Compound & Case & Functional & Ionisation energy [eV] \\
\hline
PbSe & atomically thin sheet & PBEsol & 4.42 \\